First-principles data

Crystal; Symmetry; System; Functional; Remark; Result
Mo3Co4ZnGe4(112) surface; I-42m; spin-paired calculation; r²SCAN+rVV10; may be polar; γ_surf 2.5 J m⁻²
ZrWSe4; P2/m; -; r²SCAN+rVV10; -; calculated band gap 0.0 eV
Ga2N; P21; spin-paired calculation; r²SCAN; -; enthalpy of formation -0.4 eV atom⁻¹
NaHgSb; P63mc; -; r²SCAN; -; volume per atom 26 Å³/atom
orthorhombic zinc silicon nitride(210) surface; -; -; r²SCAN; may be polar; γ_surf 2.3 J m⁻²
YRh2Hg; P4/mmm; -; r²SCAN+rVV10; -; "calculated density 11.76 g/cm3; cohesive energy 4.77 eV atom⁻¹; DOS at the Fermi level 0.498 per eV per atom"
W2O5; C2/c; -; r²SCAN+U; -; "calculated density 9.04 g/cm3; formation energy with respect to competing phases 58 meV atom⁻¹"
MnPtCu; Pmmm; -; r²SCAN; -; volume per atom 14 Å³/atom
Na2CdGeS4; Pc; -; HSE; -; calculated band gap 3.5 eV
Lu2Cr7N9; P-3m1; -; HSE; -; net magnetization 0.0 μB/atom
Cu6CoMo4O16; F-43m; -; r²SCAN+U; -; enthalpy of formation -1.3 eV atom⁻¹
ErNi4B; P6/mmm; (20-21) surface, no spin; r²SCAN; -; γ_surf 2.3 J m⁻²
SrHgHf2O6; Cmcm; -; r²SCAN; -; calculated band gap 2.6 eV
LiNi8Si2; Immm; -; r²SCAN; -; enthalpy of formation -0.2 eV atom⁻¹
BeMn4SiB4PoO12; I-4; -; r²SCAN+U; -; enthalpy of formation -2.4 eV atom⁻¹
Co3Ni4Cu; P4/mmm; double counting: fixed, bands: r2scan, kelvin: 600; r²SCAN+DMFT at 600 K with a fixed double counting; -; share of the density of states projected onto magnetic ions at the poorer gap edge in dynamical mean-field theory (0 if there is no gap or a wide band sets it) 0.00 %